Computed values

We ran HSE06+rVV10 on r2SCAN+rVV10 geometries on lone aluminum atom on a free-standing one-layer 1T-SnS2 membrane with one missing S atom in the top face (remark: not checked against measurements; may not be converged; a trap on the path costs more to leave; from below, a trap on the path costs more to leave; the highest hop lies on one face, not in the crossing) and found that its energy barrier for penetration through the sheet from above, measured from the landing site is 0.96 eV and its crossing barrier from the lower face to the upper face, with the landed adatom as initial state is 2.46 eV.
When HfCl4 adsorbed on bare NiAl(110) slab (surface cell area 0.92 nm², p = 10 Pa) is calculated with transition-state theory on r2SCAN+rVV10 (remark: not checked against measurements), the base-10 logarithm of the equilibrium fractional coverage of the intact adsorbate at 250 °C, without reactions is 0.0.